Calculated properties

crystal & symmetry & method & La rms displacement from equilibrium along a, ⟨u_a²⟩^(1/2), at 298 K [Å] & La rms displacement from equilibrium along b, ⟨u_b²⟩^(1/2), at 298 K [Å] & rms thermal displacement of La atoms parallel to c at 298 K [Å] & Si rms displacement from equilibrium along a, ⟨u_a²⟩^(1/2), at 298 K [Å] & Si rms displacement from equilibrium along b, ⟨u_b²⟩^(1/2), at 298 K [Å] & rms thermal displacement of Si atoms parallel to c at 298 K [Å] \\
\hline
LaSiP3 & P21/c & r2SCAN & 0.083 & 0.090 & 0.092 & 0.086 & 0.089 & 0.081 \\